Computed values

compound	space group	functional	result
CaLa2Pd	Pnma	PET-OMAD-S (machine-learned potential)	shear modulus (Hill average) 13.61 GPa; Young's modulus (Hill average) 35.55 GPa; Poisson's ratio (Hill average) 0.306; longitudinal speed of sound in a polycrystal 2.869 km/s; transverse speed of sound in a polycrystal 1.517 km/s; elastic Debye temperature 162.9 K
TiNbMoZn	P4mm	SevenNet-l3i5 (machine-learned potential)	shear modulus (Hill average) 25.45 GPa; Young's modulus (Hill average) 72.38 GPa; elastic constant C11 191.2 GPa; elastic constant C12 148.1 GPa; elastic constant C13 139.8 GPa; elastic constant C33 165.7 GPa
Zr3PdHg4	I4/mmm	MACE-MPA-0 (machine-learned potential)	shear modulus (Hill average) 26.57 GPa; Young's modulus (Hill average) 72.45 GPa; highest zone-centre vibration of the computed cell 162.8 cm⁻¹; Poisson's ratio (Hill average) 0.363; longitudinal speed of sound in a polycrystal 3.242 km/s; transverse speed of sound in a polycrystal 1.502 km/s
In4Ga3As4Sb3	R3m	DFT-PBEsol	shear modulus (Hill average) 26.96 GPa; Young's modulus (Hill average) 69.00 GPa; elastic constant C11 91.65 GPa; elastic constant C12 32.54 GPa; elastic constant C13 29.18 GPa